First-principles data

With transition-state theory on optB88-vdW//r2SCAN+rVV10, we obtain for the reaction [C6H5N]H* + Hf(NMe2)4 → [C6H5N]Hf(NMe2)3* + HNMe2 (Hf(NMe2)4 = tetrakis(dimethylamido)hafnium) at a full inhibitor layer of aniline (bound by aniline + OH* → C6H6N* + H2O; 4.6 per nm²), less one molecule per cell, on hydroxylated monoclinic HfO2(-111), with 2.3 terminal OH and 2.3 bridging OH per nm² (1.31 nm² cell, gas at 10 Pa) (remark: not checked against measurements; from a constrained structure, not a true saddle; the final products' energy is unknown; with estimated vibrations) a log10 of net reaction events per site per second at 150 °C, disregarding competing reactions of -48.3, a log10 of net reaction events per site per second at 250 °C, disregarding competing reactions of -40.7 and a log10 of net reaction events per site per second at 350 °C, disregarding competing reactions of -35.6.

With transition-state theory on optB88-vdW//r2SCAN+rVV10, we obtain for the reaction Cl* + Si3H8 → H* + SiH(SiH3)2Cl on Si(100)-(2×1):Cl with one Cl per dimer atom (1.18 nm² cell, gas at 10 Pa) (remark: r2SCAN+rVV10 missed its lab check on sticking probabilities; with estimated vibrations) an Arrhenius activation energy of the surface reaction starting from the adsorbed state at 250 °C of 1.54 eV, a lg(k/s⁻¹) for the reaction starting from the adsorbed state, 250 °C of -3.6, a log10 of the rate constant of the reverse reaction in s⁻¹ at 250 °C of -2.5 and a log10 γ (γ = reaction probability per collision) at 250 °C of -16.3.

Calculations on the reaction [C4H9S]* + ZrCp(NMe2)3 → NMe2* + [C4H9S]Zr(C5H5)(NMe2)2 (ZrCp(NMe2)3 = (cyclopentadienyl)tris(dimethylamido)zirconium) at a full inhibitor layer of butanethiol (bound by BuSH → C4H9S* + ½ H2; 6.1 per nm²), less one molecule per cell, on pristine W(110) (1.48 nm² cell, gas at 10 Pa) with transition-state theory on optB88-vdW//r2SCAN+rVV10 (remark: not checked against measurements; from a constrained structure, not a true saddle; the final products' energy is unknown; the reference layer relaxed to a lower form; with estimated vibrations) yield a log10 of net reaction events per site per second at 150 °C, disregarding competing reactions of -77.1, a log10 of net reaction events per site per second at 250 °C, disregarding competing reactions of -63.8 and a log10 of net reaction events per site per second at 350 °C, disregarding competing reactions of -54.7.

Calculations on WCl5 adsorbed on TiN(111) capped by 1 ML O in the next-layer N positions, with one in three O bearing H (0.93 nm² cell) with r2SCAN+rVV10 (remark: crowded by its periodic images; includes a surface proton's move; the adsorbed molecule is an ion) yield a change in the cell's dipole moment on adsorption (positive if its positive end points outward) of -1.06 e Å, a work-function shift on adsorption of 2.06 eV, a zero-point correction to the adsorption energy, ΔE_ZPE of -0.03 eV and an entropy change on adsorption (harmonic approximation, 250 °C, 1 bar) of -206 J/(mol K).

With optB88-vdW//r2SCAN+rVV10, we obtain for the reaction C8H18O3P* + H2 → OctPO3H2 + H* at a full inhibitor layer of octylphosphonic acid (bound by OctPO3H2 → PC8H18O3* + ½ H2; 5.9 per nm²) on bare Mo(110) (1.54 nm² cell) (remark: r2SCAN+rVV10 missed its lab check on layers' densities and losses; other bonds change too) a highest energy barrier from a minimum lying on the path itself of 0.95 eV, a reaction energy from the separated reactants to the separated products of 1.80 eV and a ΔE_des (gaseous product) of 0.56 eV.

Calculations on the reaction TiI4 → TiI3* + I* at a full inhibitor layer of aniline (bound by aniline → C6H6N* + ½ H2; 1.9 per nm²) on bare Ru(0001) (1.57 nm² cell, gas at 10 Pa) with transition-state theory on rev-vdW-DF2//r2SCAN+rVV10 (remark: not checked against measurements; from a constrained structure, not a true saddle; other bonds change too; the inhibitors move aside, over an unknown barrier; with estimated vibrations) yield a log10 of net reaction events per site per second at 250 °C, disregarding competing reactions of 4.0, a log10 of net reaction events per site per second at 400 °C, disregarding competing reactions of 3.9 and a log10 of net reaction events per site per second at 550 °C, disregarding competing reactions of 3.9.

With transition-state theory on r2SCAN+rVV10, we obtain for the reaction [C5H14NSi]* + HfCl4 → Cl* + [C5H14NSi]HfCl3* at a full inhibitor layer of (dimethylamino)trimethylsilane (bound by SiMe3(NMe2) → SiC5H14N* + ½ H2; 1.9 per nm²) on pristine Cu(110) (1.08 nm² cell, gas at 10 Pa) (remark: not checked against measurements; from a constrained structure, not a true saddle; the product can fall back, so it assumes a further step that takes 1 s; the top may be a constrained point on the way into the layer; with estimated vibrations) a log10 of net reaction events per site per second at 150 °C, disregarding competing reactions of -1.1, a log10 of net reaction events per site per second at 250 °C, disregarding competing reactions of -2.9 and a log10 of net reaction events per site per second at 350 °C, disregarding competing reactions of -4.4.

With optB88-vdW//r2SCAN+rVV10, we obtain for the reaction Ru(tmm)(CO)3 → Ru(tmm)(CO)2* + CO (Ru(tmm)(CO)3 = tricarbonyl(trimethylenemethane)ruthenium) at a full inhibitor layer of 1,3-diisopropylimidazol-2-ylidene (bound by IiPr + H* → C9H17N2*; 0.7 per nm²) on methylated a-SiO2 representing SiOCH, with surface densities of 2.8 nm⁻² for Si-CH3 and 1.4 nm⁻² for OH (1.45 nm² cell) (remark: not checked against measurements; from a constrained structure, not a true saddle; one patch of a glass that a learned potential made; the slab may have a lower form) an apparent barrier (transition state vs. separated reactants) of 1.80 eV, a reaction barrier from the adsorbed state of 2.56 eV and a shift of the transition-state energy by the inhibitor, inhibited less uninhibited surface, each at its best site of 0.86 eV.